Computed values

Compound  Symmetry  System  Theory  Mean NN distance [Å]  Slab thickness d between the centres of the outermost atoms [Å]  Shortest interatomic distance d_min [Å]
Fe2O3  R-3c  (0001) surface, 8.8 Å thick  GGA-PBEsol  1.839  7.523  1.804